## SiH3 adsorbed on silicon-terminated IrSi(011) (lattice axes b < a < c) with a precoverage of 8.9 Cl per nm², simulation cell of 1.57 nm² in the surface plane
rev-vdW-DF2 results
remark: this method missed its lab check on clean surfaces
ΔEf [SiH4(g)/H2(g) reference]: -1.20 eV

## near-interface Ga_Al in an a-Al2O3/a-InGa3Zn2O8 stack, 2.0 Å into the amorphous Al2O3 from interface 2, at a site bonded to 4 O, Fermi level at the VBM of amorphous InGa3Zn2O8, against α-Ga and fcc Al
r²SCAN results
remark: one site in one model; not checked against measurements
E^f (q = +1): 2.85 eV
E^f (q = 0): 2.98 eV

## an N vacancy near the interface of SiO2 on Si3N4 (model 2), 4.9 Å into the amorphous Si3N4 from interface 2, at a site bonded to 3 Si, Fermi level at the VBM of amorphous Si3N4, against N2 molecules
r²SCAN results
remark: one site in one model; the carrier is trapped on other atoms nearby; its rebonding leaves an atom further out short of a bond; not checked against measurements
E^f (q = +2): 1.53 eV

## interstitial-type O defect near the interface of an orthorhombic Hf0.5Zr0.5O2(100) layer on non-crystalline Al2O3, 4.4 Å into the amorphous Al2O3 from interface 1, bonded to 3 Al at charge 0, bonded to 3 Al at charge -2, Fermi level at the VBM of orthorhombic Hf0.5Zr0.5O2, against O2 molecules
HISS results
remark: one site in one model; the defect moves or rebonds away from this site; not checked against measurements
E^f (q = 0): 0.57 eV

## HfCp2Cl adsorbed on Si-terminated HfSi(210) (axes b < c < a)
r2SCAN+rVV10//rev-vdW-DF2 results
remark: the same calculation in rev-vdW-DF2 missed its lab check
formation energy (reference phases: Hf(s), CH4(g), HCl(g), H2(g)): 7.67 eV

## adsorbed CH3CHCH on Ni–Si-terminated NiSi(010) (lattice constants ordered b < a < c)
optB88-vdW//rev-vdW-DF2 results
remark: the same calculation in rev-vdW-DF2 missed its lab check
ΔEf [CH4(g)/H2(g) reference]: 1.85 eV

## interstitial F in amorphous In-Ga-Zn oxide (In:Ga:Zn = 4:1:1), at a site where it rests at charge -1 as a fluoride ion, with F bonded to In at 2.08 Å, In at 2.16 Å, In at 2.27 Å, Fermi level at the conduction band minimum, against ½F2
HSE06 (relaxed in HSE06) results
remark: a learned potential made the glass; not checked against measurements; one site in one model
defect formation energy E^f[X^q] for q = -1: -2.86 eV

## TaF adsorbed on Si-terminated TaSi2(10-12) precovered with 3.9 Cl per nm², 1.53 nm² cell
r2SCAN+rVV10//rev-vdW-DF2 results
remark: the same calculation in rev-vdW-DF2 missed its lab check on clean surfaces
E_form (ref. Ta(s), HF(g), H2(g)): -1.66 eV
adsorption energy difference from the bare surface (positive if weaker): 0.17 eV